| crystal | space group | method | remark | directionally averaged hole effective mass (harmonic mean) [m₀] |
|---|---|---|---|---|
| Cs₃ClBr₂ | P6̄m2, no. 187 | PBEsol+D3(BJ) | doubtful | 2.422 |
| Ga₂AlPAs₂ | Imm2, no. 44 | PBE | - | 0.153 |
| K₂LuAuI₆ | Fm3̄m, no. 225 | PBEsol | - | 0.414 |
| ScGa₃O₆ | R3, no. 146 | PBEsol | doubtful | 2.268 |